DFT results

tetragonal AsMgNa (space group P4/nmm) was studied in DFT (r2SCAN), where its lattice thermal conductivity along the c axis at 300 K (BTE, r2SCAN) equals 1.50 W/mK.
tetragonal AsBeLi (space group P4/nmm) was studied in DFT (r2SCAN), where its lattice thermal conductivity along the c axis at 300 K (BTE, r2SCAN) equals 4.63 W/mK.